DFT results

- W2RuPt9 (P4/mmm): DFT (PBEsol) bulk modulus 300 GPa
- CoPd2 (C2/m), no spin: HSE06 hybrid DFT computed band gap 0.0 eV
- ZrSi3C4 (Amm2, no. 38): HSE06 hybrid DFT (remark: doubtful: it includes the strain energy of another functional's geometry) energy of formation 0.0 eV per atom
- SnGeSe2 (C2/m, no. 12), uniaxial strain ε = +2% along [0001]: B1WC computed smallest direct gap 0.616 eV
- HgCl2 (Pnma, no. 62), +4.5% biaxial strain in (100), no Poisson relaxation: evGW0@r2SCAN computed smallest direct gap 6.169 eV [lab value: unstrained HgCl2 (Pnma): band gap = 4.4 eV]
- Al5GaN5As (P1), -2.4% biaxial strain in the (001) plane: r2SCAN+D3(BJ)-ATM mean electron mass 0.28 electron masses
- Ga4B3P7 (R3, no. 146): MVS computed smallest direct gap 2.534 eV
- Cd3Hg2S5 (Imm2, no. 44), +0.75% (001) biaxial strain: HSE06 hybrid DFT lattice constant a 4.209 Å, lattice constant b 21.03 Å, lattice constant c 5.844 Å, density 5.770 g/cm³, mean distance to the nearest neighbour 2.558 Å, shortest distance from S to its first shell of neighbours 2.555 Å
- CS2 (P42/mnm, no. 136), P = 4.5 GPa: PET-MAD-S 1.6+D3(BJ) (machine-learned potential) lowest optical phonon at the zone centre (negative if imaginary) 108.8 cm⁻¹
- Cs4CdSc2Cl12 (R-3m, no. 166): PET-OMAD-S (machine-learned potential) shear modulus (Hill average) 9.59 GPa, Young's modulus (Hill average) 24.35 GPa, elastic constant C11 35.25 GPa, elastic constant C12 12.21 GPa, elastic constant C13 9.59 GPa, elastic constant C33 27.09 GPa
- C16H11ClO (P1, no. 1), -0.5% (001) biaxial strain: r2SCAN+D3(BJ)-ATM hole mass (harmonic mean over directions) 2.645 m_e
- AgAuBr4 (C2/m): PBEsol+D3(BJ) computed smallest direct gap 0.682 eV